First-principles data

gallium aluminum phosphide (Ga3AlP4) (space group P-43m, No. 215), (3 1 0) slab
functional: r2SCAN+rVV10
surface energy: 1.31 J m⁻²

titanium sulfide (TiS) (space group P-6m2, No. 187)
functional: r2SCAN meta-GGA
formation energy from the elements: -1.65 eV per atom
lab value: TiS (P63/mmc): formation enthalpy -65 kcal/mol (298 K)

Ag3NSeO3 (space group R3c, No. 161), (11-20) slab
functional: r2SCAN meta-GGA
E_vac − E_VBM: 5.40 eV

V4SiC2 (space group Cmcm, No. 63), (1 3 0) slab
functional: r2SCAN meta-GGA
electron work function: 4.47 eV

Mg4Nb2O9 (space group P21/c)
functional: HSE06, of the electrons alone, at long wavelengths
birefringence: 0.058
index of refraction (n): 1.991

barium bismuth oxide (Ba2Bi2O5) (space group P21/c, No. 14), gap: HSE06, wavelength: 2000, pitch: 900, height: 1000
functional: r2SCAN+rVV10 with the gap of HSE06, with independent particles
refractive index n of the film at 2000 nm: 2.21
imaginary refractive index k of the film at 2000 nm: 0.00

tin vanadium oxide (SnVO4) (space group Cmmm, No. 65)
functional: Boltzmann equation in r2SCAN+U
κC/(κP + κC) at T = 300 K (r2SCAN+U phonon BTE): 1.94 %
r2SCAN+U average phonon linewidth-to-frequency ratio at 300 K: 1.7 %

barium magnesium silicide (BaMg4Si2) (space group Cmmm, No. 65)
functional: r2SCAN meta-GGA
shear modulus G: 40 GPa
Young's modulus of elasticity: 94 GPa

wolframite-type MnMoO4, temperature: 300, mass of: Mn, mass: 96.0
functional: Boltzmann equation in PET-OMat, on a structure that the potential relaxed and DFT didn't, with Mn's mass set to 96
mean relative phonon linewidth at 300 K (BTE, machine-learning potential, one element's mass changed): 2.69 %
relative coherence contribution to the lattice thermal conductivity at 300 K (BTE, machine-learned potential, mass of one element modified): 8.41 %
relative contribution of four-phonon processes to the scattering of heat-carrying modes at 300 K, from the Boltzmann transport equation with a machine-learned potential and one element's atomic mass modified: 6.1 %
mean free path above which phonons carry half of the heat at 300 K (Boltzmann transport equation, machine-learned potential, altered mass for one element): 10.3 nm

copper zinc aluminum sulfide (CuZn2AlS4) (space group I-42m, No. 121), temperature: 300, carriers: electrons, doping: 19
functional: phonons at Γ and the response to a field (r2SCAN+rVV10)
total (electronic + ionic) dielectric constant passed to AMSET: 8.2
effective polar optical phonon energy: 43 meV

gadolinium iron carbide (Gd2Fe17C3) (space group R-3m, No. 166), (11-20) slab
functional: r2SCAN meta-GGA
surface energy: 2.15 J m⁻²

ZrSnS3 (space group Pnma)
functional: HSE06+D3
magnetic moment: 0.00 μ_B/atom

silver gold sulfide (Ag5Au3S4) (space group P1, No. 1)
functional: r2SCAN meta-GGA
shear modulus G: 7 GPa
Young's modulus of elasticity: 19 GPa

CdO (space group Fm-3m)
functional: r2SCAN meta-GGA
1/α at 30.4 nm (TDDFT): 8.5 nm
1/α at 58.4 nm (TDDFT): 11.5 nm
TDDFT reflectance at 30.4 nm: 2.03 %
TDDFT reflectance at 58.4 nm: 5.95 %

scandium niobium carbide (ScNb4C4) (space group C2/m, No. 12), (1 0 1) slab
functional: r2SCAN meta-GGA
surface energy: 2.05 J m⁻²

intermetallic TiTcSn4 (space group I422, No. 97)
functional: r2SCAN meta-GGA
formation energy from the elements: -0.14 eV per atom